At the rev-vdW-DF2 level, solid Hf(thd)3(NO3) (molecular crystal, space group P-1, 2 formula units per primitive cell, an ordered model of a disordered crystal) shows a mean Hf-O bond length of 2.180 Å, a shortest intermolecular O-H contact of 2.40 Å, a shortest intermolecular H-H contact of 2.15 Å and a shortest intermolecular C-C contact of 3.37 Å.